Calculated properties

Task: estimate the r²SCAN result for S on N's site in β-Si3N4 (P63/m) (2c (on the threefold axis) N site, charge +1).
Answer: displacement of S from the lattice site 0.00 Å

Q: What does r²SCAN give for S on P's site in zinc-blende AlP (F-43m) (charge +1)?
A: The displacement of S from the lattice site is 0.00 Å.